Computed values

Calculations on a Br1 Cl1 H1 Na1(010) slab (No. 8) (4.4 Å film) with HSE yield a conduction band minimum below the vacuum level of 2.00 eV.